{"formula": "Al2 Mn1", "sg": "P4/mmm", "case": "spins 120° spiral", "xc": "LDA", "calculated band-gap energy [eV]": 0.00}